Simulation summary

1. Pd₃Be (space group Cmcm): PBEsol + Boltzmann transport (remark: the same calculation in r2SCAN missed its lab check) phonon-limited electrical resistivity along a at 295 K 4.11 micro-ohm cm, ρ_b(295 K), phonon-limited 7.39 micro-ohm cm, electrical resistivity due to phonon scattering at 295 K, current along c 9.93 micro-ohm cm, direction-averaged phonon-limited resistivity at 295 K 6.26 micro-ohm cm